[hybrid DFT (HSE06)] sinoite (disilicon dinitride oxide), Sc_Si, charge 0, spin 1/2, about C1 symmetry, nucleus: O with 2 Si at 1.61 to 1.64 Å, 2.64 Å from the atom with the most spin: PAW-sphere p spin population of the atom = 0.022 electrons
[hybrid DFT (HSE06)] monoclinic ZrO2 in P21/c, C on O's site next to La on Zr's site, charge 0, spin 1/2, on the O site with 4 Zr at a mean 2.21 Å, about C1 symmetry, nucleus: O with 1 C at 1.39 Å and 3 Zr at 2.23 to 2.45 Å, 1.39 Å from the atom with the most spin: PAW-sphere p spin population of the atom = 0.154 electrons
[hybrid DFT (HSE06)] monoclinic HfO2 in P21/c, Ca on Hf's site next to Sn on Hf's site, charge -1, spin 1/2, about C1 symmetry, nucleus: O with 1 O at 2.16 Å and 3 Hf at 2.16 to 2.18 Å, 2.16 Å from the atom with the most spin (remark: this charge is never the stable one): PAW-sphere p spin population of the atom = 0.419 electrons
[hybrid DFT (HSE06)] cubic yttrium oxide, nearest-neighbor Ge_Y–O_i pair, charge 0, spin 1/2, on the Y site with 6 O at a mean 2.28 Å, about C1 symmetry, nucleus: O with 1 Ge at 1.75 Å and 3 Y at 2.43 to 3.03 Å, 2.19 Å from the atom with the most spin (remark: this charge is never the stable one): PAW-sphere p spin population of the atom = 0.119 electrons
[hybrid DFT (HSE06)] β-gallium oxide in C2/m, no. 12, nearest-neighbor N_O–Ga_i pair, charge +1, spin 1/2, on the O site with 3 Ga at a mean 1.87 Å, about Cs symmetry, nucleus: O with 3 Ga at 1.81 to 1.94 Å, 4.41 Å from the atom with the most spin, mean of 4 alike (remark: this charge is never the stable one): PAW-sphere p spin population of the atom = 0.002 electrons
[hybrid DFT (HSE06)] h-boron nitride in P6_3/mmc, no. 194, nearest-neighbor C_N–O_N pair, at the measured lattice, charge +1, spin 1/2, about Cs symmetry, nucleus: N with 3 B at 1.43 to 1.46 Å, 2.53 Å from the atom with the most spin: PAW-sphere p spin population of the atom = 0.019 electrons
[hybrid DFT (HSE06)] alpha-Al2O3 in R-3c, Pt on Al's site, charge 0, spin 1/2, about C1 symmetry, nucleus: O with 3 Al at 1.87 to 2.04 Å and 1 Pt at 2.03 Å, 2.03 Å from the atom with the most spin: PAW-sphere p spin population of the atom = 0.013 electrons
[hybrid DFT (HSE06)] HfZrO4 in Pc, Mg on Hf's site next to W on Hf's site, polar orthorhombic phase, Hf and Zr in alternate (001) planes, charge +1, spin 1/2, about C1 symmetry, nucleus: O with 2 Zr at 2.06 to 2.18 Å, 1 Hf at 2.07 Å and 1 Mg at 2.38 Å, 2.81 Å from the atom with the most spin: PAW-sphere p spin population of the atom = 0.019 electrons
[hybrid DFT (HSE06)] B4 zinc oxide, Cr_Zn, charge +1, spin 3/2, about Cs symmetry, nucleus: O with 1 Cr at 1.88 Å and 3 Zn at 2.03 to 2.05 Å, 1.88 Å from the atom with the most spin: PAW-sphere p spin population of the atom = 0.005 electrons
[hybrid DFT (HSE06)] α-quartz SiO2 in P3221, Mg on Si's site next to interstitial Cu, charge +2, spin 3/2, about C1 symmetry, nucleus: O with 1 Si at 1.68 Å and 1 Mg at 1.95 Å, with the most spin: PAW-sphere p spin population of the atom = 0.679 electrons
[hybrid DFT (HSE06)] rutile germanium dioxide, nearest-neighbor Al_Ge–Al_Ge pair, charge 0, spin 1, about Cs symmetry, nucleus: O with 3 Ge at 1.89 to 1.90 Å, 4.84 Å from the atom with the most spin, mean of 2 alike: PAW-sphere p spin population of the atom = 0.024 electrons
[hybrid DFT (HSE06)] wurtzite gallium nitride in P6_3mc, no. 186, Ag_i, charge +2, spin 1/2, about Cs symmetry, nucleus: N with 4 Ga at 1.94 to 1.95 Å, 2.76 Å from the atom with the most spin: PAW-sphere p spin population of the atom = 0.041 electrons
[hybrid DFT (HSE06)] wurtzite aluminum nitride in P6_3mc, no. 186, nearest-neighbor Hf_Al–Mg_Al pair, charge +1, spin 1/2, about Cs symmetry, nucleus: N with 3 Al at 1.91 Å and 1 Mg at 2.18 Å, with the most spin: PAW-sphere p spin population of the atom = 0.431 electrons
[hybrid DFT (HSE06)] bixbyite In2O3 in Ia-3, Ga on In's site next to N on O's site, charge +3, spin 1, on the In site with 6 O at a mean 2.19 Å, about C1 symmetry, nucleus: N with 1 O at 1.25 Å and 1 Ga at 2.06 Å, part of the defect and with the most spin (remark: the ground state is unsure): PAW-sphere p spin population of the atom = 0.767 electrons
[hybrid DFT (HSE06)] β-Si3N4 in P63/m, Hg on Si's site, charge +1, spin 3/2, about C1 symmetry, nucleus: N with 2 Si at 1.74 Å and 1 Hg at 2.13 Å, with the most spin (remark: the ground state is unsure): PAW-sphere p spin population of the atom = 0.537 electrons
[hybrid DFT (HSE06)] A-type lanthanum oxide, nearest-neighbor Zr_La–O_i pair, charge +2, spin 1/2, about C1 symmetry, nucleus: O with 1 Zr at 2.10 Å, 1 O at 2.41 Å and 3 La at 2.52 to 2.57 Å, 2.41 Å from the atom with the most spin: PAW-sphere p spin population of the atom = 0.108 electrons
[hybrid DFT (HSE06)] zirconium silicate (ZrSiO4) in I4_1/amd, no. 141, nearest-neighbor F_O–P_Si pair, charge +1, spin 1/2, about Cs symmetry, nucleus: O with 1 P at 1.54 Å and 2 Zr at 2.27 to 2.28 Å, 1.54 Å from the atom with the most spin (remark: this charge is never the stable one): PAW-sphere p spin population of the atom = 0.064 electrons
[hybrid DFT (HSE06)] anatase TiO2 in I41/amd, vanadium (V, which isn't a vacancy) on Ti's site, charge +2, spin 1/2, about C1 symmetry, nucleus: O with 2 Ti at 2.07 to 2.23 Å and 1 V at 2.09 Å, with the most spin (remark: a lower, rearranged state exists): PAW-sphere p spin population of the atom = 0.711 electrons
[hybrid DFT (HSE06)] rock-salt magnesium oxide, nearest-neighbor B_Mg–F_O pair, charge -1, spin 1/2, about Cs symmetry, nucleus: O with 1 B at 1.41 Å and 5 Mg at 2.01 to 2.42 Å, 1.41 Å from the atom with the most spin: PAW-sphere p spin population of the atom = 0.058 electrons
[hybrid DFT (HSE06)] rutile tin dioxide in P4_2/mnm, no. 136, Ni_Sn, charge -2, spin 1, about D2h symmetry, nucleus: O with 3 Sn at 2.04 to 2.09 Å, 4.69 Å from the atom with the most spin, mean of 2 alike: PAW-sphere p spin population of the atom = 0.002 electrons
[hybrid DFT (HSE06)] IGZO (InGaZnO4) in P2/m, no. 10, nearest-neighbor Al_Zn–Li_Zn pair, Ga and Zn ordered in rows, charge +1, spin 1/2, about C1 symmetry, nucleus: O with 2 Ga at 1.85 to 2.12 Å and 2 Zn at 2.06 to 2.08 Å, 2.6 Å from the atom with the most spin: PAW-sphere p spin population of the atom = 0.068 electrons